First-principles data

According to r2SCAN+rVV10, Pb incorporated on the Fe sublattice (PbFe) in KFeO2 (I-42d) (1 in 8) has a calculated widest gap near the Fermi level of 0.867 eV and a calculated gap between filled and empty levels of 0.867 eV.